formula; space group; case; functional; remark; formation enthalpy [eV]
Mg3Ir2RhIn3; P-62m; neutral B interstitial, 27-atom cell, from the pure elements; r2SCAN; -; -0.80
TlCdSbBr6; No. 149; H_{i}^0 defect, 27-atom cell, from the pure elements; r2SCAN; -; 1.64
SnMoTe4; No. 187; Te_{Sn}^0 defect, 24-atom cell, from the pure elements; PET-MAD-S 1.6 (machine-learned potential); doubtful: it includes the strain energy of another functional's geometry; 0.43
InGa5PSb5; P3m1; neutral In-on-Ga antisite (site 3 of 5), 36-atom cell, from the pure elements; HSE06; doubtful: it includes the strain energy of another functional's geometry; 0.31
Cd2Zn3STe4; No. 8; V_{S}^0 defect, 40-atom cell, from the pure elements; r2SCAN; -; 2.50
Na2SrO2; No. 164; V_{Na}^0 defect, 45-atom cell, from the pure elements; PBEsol; -; 2.40
Al2B4N5As; No. 8; V_{Al}^0 defect (site 2 of 2), 24-atom cell, from the pure elements; vdW-DF; doubtful: it includes the strain energy of another functional's geometry; 4.60
ordered Ge0.5Si0.5O2; No. 113; O_{i}^0 defect, 24-atom cell, from the pure elements; LAK; doubtful: it includes the strain energy of another functional's geometry; 4.76